r²SCAN+rVV10 predicts that the reaction Si-O + H2 → Si-H + H-O of one molecule with one Si-O bond in Zn₂SiO₄ in the amorphous state (at a representative 1.68 Å Si–O bond, attacked Si coordinated by 4 O, leaving O by 1 Si and 3 Zn at 87°, 108° and 108° to the bond) (remark: this method missed its lab check on reaction energies; a learned potential made the glass; other bonds change too; the search is unsure in glasses with a metal; reducing the cations instead may be far more favourable) has a reaction energy (from the free gas and the empty glass, negative if favourable) of 1.17 eV. rev-vdW-DF2 on r²SCAN+rVV10 geometries predicts that the reaction Si-O + HCl → Si-Cl + H-O of one molecule with one Si-O bond in Al₂SiO₅ in the amorphous state (site selected as typical, Si–O distance 1.63 Å, first shell of 4 O for the attacked Si and 2 Si for the leaving O, Si–O–Si = 137°) (remark: the same calculation in r2SCAN+rVV10 missed its lab check on reaction energies; a learned potential made the glass; other bonds change too; the search is unsure in glasses with a metal; includes a lasting rearrangement of the glass) has a reaction energy (from the free gas and the empty glass, negative if favourable) of 1.37 eV. rev-vdW-DF2//r²SCAN+rVV10 predicts that the reaction SiH4(g) → SiH3* + H* (dissociative adsorption) at two atoms of one trimer (bare As and bare As) on GaAs (111)B (clean, 2x2 reconstruction) (surface cell area 1.66 nm²) (remark: not checked against measurements; other bonds change too) has a reaction energy (from the separated reactants to the product) of 1.22 eV. optB88-vdW//rev-vdW-DF2 predicts that the reaction AlH2(N(CH3)3)* → AlH2* + N(CH3)3* on Al/Cu-terminated θ-CuAl2(101) (remark: this method puts whole depositions too far uphill) has a reaction energy (each species adsorbed separately) of 0.11 eV. rev-vdW-DF2 on r²SCAN+rVV10 geometries predicts that the reaction Si-N + H2S → Si-SH + H-N of one molecule with one Si-N bond in Si₂N₂O in the amorphous state (at one 1.87 Å Si–N bond chosen for both a low-energy transition state and a low-energy product, with the attacked Si bonded to 1 O and 3 N and the leaving N bonded to 3 Si at 89° and 153° to the bond) (remark: the same calculation in r2SCAN+rVV10 missed its lab check on reaction energies; a learned potential made the glass) has a reaction energy (from the free gas and the empty glass, negative if favourable) of -0.54 eV. r²SCAN+rVV10//rev-vdW-DF2 predicts that the reaction Ni(Cp)* → Ni* + (Cp)* on Ni/Si-terminated NiSi(010) (axes b < a < c) (remark: this method puts whole depositions too far uphill) has a reaction energy (each species adsorbed separately) of -0.34 eV. rev-vdW-DF2//r²SCAN+rVV10 predicts that the reaction O-Hf(NMe2)3* + H2O → O-Hf(NMe2)2(OH)* + HNMe2 (co-reactant's ligand exchange; following O-H* + Hf(NMe2)4 → O-Hf(NMe2)3* + HNMe2; the grafted Hf is bonded to one O and one OH of the surface) on amorphous Ta₂O₅ with 4.7×10¹⁴ OH/cm² (surface cell area 1.27 nm²) (remark: not checked against measurements; one patch of a glass that a learned potential made; other bonds change too; the starting surface has a lower form) has a reaction energy (from the separated reactants to the separated products) of -1.21 eV, a reaction energy (from the separated reactants to the adsorbed products, before desorption) of -1.66 eV and a desorption energy of the gaseous product of 0.45 eV. RPBE//rev-vdW-DF2 predicts that the reaction Mo(C6H6)2* → Mo(cyclo[CCHCHCHCHCH])(C6H6)* + H* on Mo/Si-terminated tetragonal MoSi2(110) (remark: this method puts whole depositions too far uphill) has a reaction energy (each species adsorbed separately) of -1.15 eV.